Calculated properties

With transition-state theory on rev-vdW-DF2//r2SCAN+rVV10, we obtain for the reaction O-H* + Hf(MeCp)2Me(OMe) → O-Hf(MeCp)2Me* + MeOH (Hf(MeCp)2Me(OMe) = methoxo(methyl)bis(methylcyclopentadienyl)hafnium) at a full inhibitor layer of acetic acid (bound by AcOH + OH* → C2H3O2* + H2O; 3.4 per nm²) on amorphous SiO2 film surface with an areal OH density of 4.1/nm² (surface cell area 1.45 nm², p = 10 Pa) (remark: not checked against measurements; a spectator ligand has slipped on or left its metal; from a constrained structure, not a true saddle; one patch of a glass that a learned potential made; the slab has a lower form; with estimated vibrations) a log10 of the rate constant of the reaction from the adsorbed state in s⁻¹ (250 °C) of -9.9.